Calculated properties

Q: What does rVV10 give for monoclinic TaPt2SeS4Te (#8)?
A: The average volume per atom is 21.9 A^3/atom.